formula	space group	functional	remark	net magnetic moment [μB per atom]	experimental value
ScNi3Ge2	P63/mmc	DFT (r2SCAN)	-	0.00	-
Si2Se	P2/c	r2SCAN+rVV10	-	0.00	-
Mo16Ni31Ir	Fmm2	DFT (r2SCAN)	-	0.00	-
Fe3Al	P63/mmc	DFT (r2SCAN)	-	1.83	Fe3Al (Fm-3m): saturation moment per atom 1.3 μB
MnO2	I4/m	hybrid DFT (HSE06)	-	0.00	-
Cs2CdBr4	Pnma	DFT (r2SCAN)	-	0.00	-
K2ZrTe3	P21/m	DFT (r2SCAN)	-	0.00	-
Lu24Cu23BO72	P-1	r2SCAN+U	-	0.00	-
Cu3InTe4	P-4m2	DFT (r2SCAN)	-	0.00	-
Pb16Ti7SnO32	Cm	r2SCANh	-	0.00	-
1T-lithium titanium disulfide	-	DFT (r2SCAN)	the magnetic order is undecided	0.22	-
MnPd3O6	Cmmm	r2SCAN+U	-	0.00	-
Ba2PaP3	C2/m	DFT (r2SCAN)	-	0.00	-
MgCoNi	Amm2	DFT (r2SCAN)	-	0.66	-
TiFeSi	Pnma	DFT (r2SCAN)	-	0.66	-
BiGeTe3	P-31m	r2SCANh	-	0.00	-